First-principles data

DFT-r2SCAN predicts that a (101)-oriented AlFrGe surface [P4/nmm] (7.9 Å thick) has a DOS within ~0.2 eV of EF of 0.120 states/eV per atom.

GAM gives a (110)-oriented Ni4ScMg3 surface [P4/mmm] (8.7 Å thick) a DOS within ~0.2 eV of EF of 0.518 states/eV per atom.